First-principles data

[HSE06] Li2MgZnN2 in P-4m2, No. 115: net moment = 0.00 μB/atom
[r2SCAN] Ba3SnS4 in Pm-3m: bulk modulus = 47 GPa
[r2SCAN] Ho4Pd3AgAs4 in Pm, No. 6: shear modulus = 46 GPa, Young's modulus = 120 GPa
[r2SCAN] Ni7Zn6Ge2 in Fd-3m, No. 227: volume = 12.2 Å³/atom